DFT results

| compound | system | theory | remark | result |
|---|---|---|---|---|
| CHCHCCHCHC + O → CCHCHCCHC + OH reaction with all species adsorbed on Ru(10-11) | - | optB88-vdW//rev-vdW-DF2 | not checked against measurements | energy of reaction with all species adsorbed separately 0.09 eV |
| the reaction IrI3* → IrI2* + I* on Si-terminated IrSi(011) (axes b < a < c) | - | r2SCAN+rVV10//rev-vdW-DF2 | this method puts whole depositions too far uphill | energy of reaction with all species adsorbed separately -0.46 eV |
| amorphous SiO2 with 4.1 OH per nm² | reaction O-H* + O-Si(nPr)(OMe)2* → (O)2Si(nPr)(OMe)* + MeOH (later ligand exchange; following O-H* + Si(nPr)(OMe)3 → O-Si(nPr)(OMe)2* + MeOH; the grafted Si is bonded to one O of the surface), 1.45 nm² cell | ωB97M-V//r2SCAN+rVV10 | not checked against measurements; one patch of a glass that a learned potential made | reaction energy ΔEr to the isolated products 0.69 eV; energy of reaction to the adsorbed products (desorption not included) 0.36 eV; energy cost of desorbing the gaseous product from the surface 0.33 eV |
| amorphous Si3N4 with 4.3 NH2 and 4.3 NH per nm² | reaction N-H* + HfCl4 → N-HfCl3* + HCl at a full inhibitor layer of acetylacetone (enol) (bound by Hacac + NH2* → C5H7O2* + NH3; 3.4 per nm²), less one molecule per cell,, 1.16 nm² cell | HSE06-D3(BJ)//r2SCAN+rVV10 | not checked against measurements; its edge-sharing tetrahedra may be unusually reactive; one patch of a glass that a learned potential made; the separated products may be too high; the slab has a lower form | reaction energy from the separated reactants to the separated products 0.44 eV |
| dissociation of adsorbed CHNH2 into adsorbed CHNH and H on the Si/Ti-terminated Ti5Si3(0001) surface | - | rev-vdW-DF2 | not checked against measurements; the program warned about an electronic state | energy of reaction with all species adsorbed separately -1.74 eV |
| otherwise H-covered Si(110) | reaction CH3* + H* → CH4(g) (recombinative desorption) at two top atoms that surface each other across a trough (Si-CH3 and Si-H), 1.25 nm² cell | HSE06-D3(BJ)//r2SCAN+rVV10 | not checked against measurements | reaction energy ΔEr to the isolated products 2.00 eV; energy of reaction to the adsorbed products (desorption not included) 1.87 eV; energy cost of desorbing the gaseous product from the surface 0.13 eV |
| bond cleavage in CHCHCHC* to yield CHCHC* and CH* on the Si-terminated HfSi(210) slab (bulk cell with b < c < a) | - | optB88-vdW//rev-vdW-DF2 | not checked against measurements | energy of reaction with all species adsorbed separately 0.21 eV |
| loss of one H atom from adsorbed CH3CH(CH2)OH to the Co(0001) surface, leaving CH3CH(CH)OH* and H* | - | rev-vdW-DF2 | not checked against measurements | energy of reaction with all species adsorbed separately -0.20 eV |